{"formula": "PbTiSb₂", "sg": "R3m", "xc": "vdW-DF-cx", "mean atomic volume [Å³ per atom]": 36}
{"formula": "trigonal selenium", "sg": "P3₂21", "case": "+2% strain applied along the [0001] axis", "xc": "optB88-vdW", "electron effective mass [m0]": 0.10}
{"formula": "SnHfSe₄", "sg": "Cmmm", "xc": "DFT (PBEsol)", "mean atomic volume [Å³ per atom]": 26}
{"formula": "WVSeTe₃", "sg": "P3m1", "xc": "DFT-LDA", "total magnetic moment per atom [μB per atom]": 0.1}
{"formula": "Ta₃NbAl₄", "sg": "I4/mmm", "xc": "DFT (PBEsol)", "mean atomic volume [Å³ per atom]": 17}
{"formula": "Mg₄GaSb", "sg": "R3̄m", "xc": "DFT (PBEsol)", "DOS within ~0.2 eV of E_F [states/eV per atom]": 0.194}
{"formula": "GaAl₂As₃", "sg": "Imm2", "case": "-3.6% strain applied along the [100] axis", "xc": "MACE-MPA-0 (machine-learned potential)", "mean atomic volume [Å³ per atom]": 23}
{"formula": "Al₂CTe", "sg": "R3m", "xc": "SevenNet-l3i5 (machine-learned potential)", "remark": "without LO-TO splitting", "highest optical phonon frequency at Γ [1/cm]": 623}
{"formula": "GeSiO₄", "sg": "Cmmm", "case": "+1% strain applied along the [010] axis", "xc": "r2SCAN meta-GGA", "remark": "doubtful: it includes the strain energy of another functional's geometry", "strain-induced change in total energy [meV per atom]": 1.839}
{"formula": "Bi₃As₅", "sg": "R3m", "xc": "DFT (PBEsol)", "remark": "doubtful: differences from other cells or methods may come from unequal k-meshes, smearings or other settings", "G_H [GPa]": 24.40, "E_VRH [GPa]": 62.82, "single-crystal elastic constant C11 [GPa]": 105.8, "single-crystal elastic constant C12 [GPa]": 35.36, "single-crystal elastic constant C13 [GPa]": 34.42, "single-crystal elastic constant C33 [GPa]": 51.56}
{"formula": "TiTaN₂", "sg": "P3̄m1", "xc": "PET-OMat-S (machine-learned potential)", "G_H [GPa]": 148.3, "E_VRH [GPa]": 378.1, "single-crystal elastic constant C11 [GPa]": 436.0, "single-crystal elastic constant C12 [GPa]": 134.9, "single-crystal elastic constant C13 [GPa]": 218.2, "single-crystal elastic constant C33 [GPa]": 549.0}
{"formula": "AgSnF₆", "sg": "P1̄", "case": "(001) plane strained biaxially by +1.5%", "xc": "DFT-LDA", "maximum first-shell Ag–neighbour separation r_max [angstrom]": 2.083, "out-of-plane strain normal to (001) [%]": -1.448}
{"formula": "PdPtCo₂O₄", "sg": "C2/m", "case": "+3% strain applied along the [001] axis", "xc": "revPBE", "calculated E_g [eV]": 0.0}
{"formula": "MgZn₄S₄Se", "sg": "R3m", "xc": "DFT (PBEsol)", "calculated E_g [eV]": 1.7}
{"formula": "GeSi₂N₄", "sg": "Pm", "case": "+0.5% strain applied along the [100] axis", "xc": "PET-OMAD-S (machine-learned potential)", "strain-induced change in total energy [meV per atom]": 0.242, "axial stress under uniaxial loading (tensile positive) [GPa]": 1.349}
{"formula": "LaCo₂P₂", "sg": "I4/mmm", "case": "using the LaCo₂B₂ cell parameters", "xc": "DFT (PBEsol)", "mean distance to the closest neighbouring atom [angstrom]": 2.285, "mean bond length between the P site and its 4 nearest neighbours [angstrom]": 2.143}
{"formula": "ZnSnPBi", "sg": "Pmm2", "xc": "DFT (PBE)", "DOS within ~0.2 eV of E_F [states/eV per atom]": 0.190, "average electron speed at the Fermi level [10⁵ m/s]": 4.001}
{"formula": "6H-ZnS", "sg": "P63mc", "case": "+1.6% biaxial strain in the (0001) plane", "xc": "DFT-LDA", "calculated E_g^dir [eV]": 2.143, "experimental value": "unstrained ZnS (6H, P63mc): band gap = 3.84 eV"}
{"formula": "BPS₄ (boron thiophosphate)", "sg": "I222", "case": "+3.6% equibiaxial strain in (001), other strain components zero", "xc": "CHGNet 0.3.0+D3(BJ) (machine-learned potential)", "remark": "doubtful: it relaxed to a cell whose proportions differ from the given one's by over 8%", "strain-induced change in total energy [meV per atom]": 3.457, "average in-plane stress (tensile positive) [GPa]": 0.820}
{"formula": "In₃GaSe₃S", "case": "two-dimensional crystal", "xc": "WC", "calculated E_g^dir [eV]": 1.504}
{"formula": "HfWN2", "sg": "P-6m2", "case": "at 8 GPa", "xc": "DFT (PBEsol)", "remark": "without LO-TO splitting", "highest optical phonon frequency at Γ [1/cm]": 629}
{"formula": "alpha-NaOH", "sg": "Cmcm", "case": "+4.5% biaxial strain in the (001) plane", "xc": "SCAN", "calculated E_g^dir [eV]": 3.254}
{"formula": "Sr₂GaMnO₅F", "sg": "Pmmm", "case": "+1.5% shear deformation between [100] and [001]", "xc": "HSE06 hybrid DFT", "remark": "not the ground state", "maximum local spin moment [Bohr magnetons]": 2.529}
{"formula": "Ta₂Nb₂CN₃", "sg": "P4/mmm", "case": "P = 4 GPa", "xc": "DFT (PBEsol)", "DOS within ~0.2 eV of E_F [states/eV per atom]": 0.456}